DFT results

1. RuInPb (space group No. 74): GAM V/N 24.2 Å³/atom
2. Au6Cu (space group No. 139): hybrid DFT (HSE06) (remark: doubtful: the cells may differ in a second way, such as a distortion that only some of them made, so their differences needn't come from the stated change) V/N 16.8 Å³/atom
3. Ga7BIn4P8As4 (space group No. 42): PET-OMat-S (machine-learned potential) V/N 22.6 Å³/atom
4. NiO2F (space group No. 20): DFT (r2SCAN) V/N 9.3 Å³/atom
5. IrNi (space group No. 166): DFT (r2SCAN) V/N 12.6 Å³/atom
6. HgZnSe2 (space group I-42d): OFR2 V/N 25.4 Å³/atom
7. MoWNi8 (space group P2/m): DFT (r2SCAN) V/N 11.8 Å³/atom
8. Ga5P2As2Sb (space group Cm): DFT (r2SCAN) V/N 22.8 Å³/atom